Computed values

Crystal & Symmetry & Method & Remark & Energy relative to the composition-weighted average of Mg3Ga and Cd3Ga in their Cmcm forms [meV/atom] \\
\hline
MgCd2Ga & No. 63 & vdW-DF3-opt1 & doubtful: it includes the strain energy of another functional's geometry & -39.76 \\